| crystal | space group | functional | remark | energy of mixing from La2ScLuO6 and La2AlLuO6 in the Pm structure [meV/atom] |
|---|---|---|---|---|
| La4ScAlLu2O12 | Cm | PBEsol | doubtful: it includes the strain energy of another functional's geometry | 6.953 |